First-principles data

Crystal, Symmetry, Method, Bulk modulus [GPa], measured
Hf3Zn3N, Fd-3m, r2SCAN, 150, -
rhombohedral strontium holmium rhodium oxide Sr3HoRhO6, R-3c, r2SCAN, 119, -
monoclinic scandium hafnium sulfide ScHf3S6, C2/m, PBEsol, 77, -
monoclinic copper zinc silicon selenide (Cu2ZnSiSe4), Pc, r2SCAN+rVV10, 74, -
monoclinic CaZrSi2O7, C2, r2SCAN+rVV10, 148, -
tetragonal MgGa2SiAs4, I-42m, r2SCAN+rVV10, 71, -
TaNb, Cmmm, r2SCAN+rVV10, 193, -
orthorhombic intermetallic LuIn2, Cmmm, r2SCAN, 64, -
hexagonal scandium indium telluride Sc10In3Te3, P-62m, r2SCAN, 73, -
orthorhombic HgCdAsCl, Pmma, r2SCAN+rVV10, 28, -
monoclinic phosphorus (P), C2/m, r2SCAN+rVV10, 9, P (red): bulk modulus = 10.9 GPa (298 K)
orthorhombic intermetallic ScMg2Ni, Cmcm, r2SCAN, 60, -
orthorhombic magnesium nitride (Mg3N2), Pmma, r2SCAN+rVV10, 119, -
ilmenite-type sodium niobate, -, r2SCAN+rVV10, 92, NaNbO3 (Pbcm): bulk modulus = 157.5 GPa (298 K)
rhombohedral CdGa4Sb4Te, R3m, r2SCAN, 50, -
trigonal praseodymium iridium chloride PrIrCl, P-3m1, r2SCAN+D4, 42, -